DFT results

compound	space group	method	average volume per atom [Å^3/atom]
NbSiSb	P4/nmm	r²SCAN	18.3